DFT results

Sc8Fe2Rh in C2/m
functional: r2SCAN
formation energy: -0.10 eV/atom